Computed values

| Compound | Space group | Method | Bulk modulus [GPa] |
|---|---|---|---|
| CuRu3Ta8 | P4/mmm | DFT-PBEsol | 241 |
| BeCdSe2 | I-42d | SOGGA | 66 |
| AgMnSc2C | P4/mmm | MACE-MPA-0 (machine-learned potential) | 74 |
| In4NaI5 | R-3m | PBEsol0 | 17 |
| Ni2Co3 | P4/mmm | DFT-PBEsol | 240 |
| Cd2AlBiO6 | R3 | SevenNet-0 (machine-learned potential) | 125 |
| BiLiCs2Cl6 | Fm-3m | DFT-PBEsol | 23 |
| Zn4Pd | Immm | DFT-PBEsol | 118 |
| CdZn5S5Se | P3m1 | DFT (r2SCAN) | 72 |
| LuY3Te2SeS | Pm | MACE-MPA-0 (machine-learned potential) | 68 |
| Sn4Cu2Pd | R-3m | PET-OMat-S (machine-learned potential) | 79 |
| InLu2Si2 | Immm | PET-OMat-S (machine-learned potential) | 81 |
| Al5Ni2Ti | I4/mmm | SG4 | 132 |
| CdAg3 | Pm-3m | PET-OMAD-S (machine-learned potential) | 100 |
| Ag2VTa5 | P-4m2 | MACE-MPA-0 (machine-learned potential) | 149 |
| GaLiSTe | Cc | hybrid DFT (HSE06) | 37 |